Computed values

| crystal | space group | system | method | remark | result |
|---|---|---|---|---|---|
| CrAsS4 | - | freestanding sheet, on the lattice of CrPS4 | r²SCAN | - | largest spin moment on one atom 2.907 μB |
| Ir2Tl5 | C2/c | - | GGA-PBEsol | without LO-TO splitting | highest zone-center phonon 161 cm-1 |